Simulation summary

| Crystal | Space group | Theory | Volume [Å³ per atom] |
|---|---|---|---|
| CuPt-ordered Ga2PAs | R3m | PBEsol+D3 | 21 |
| ZnSrRb2F6 | P4/mmm | PET-MAD-S 1.6 (machine-learned potential) | 18 |
| In3GaTe4 | I-42m | LDA | 28 |
| AgCo3 | Pm-3m | PBEsol | 12 |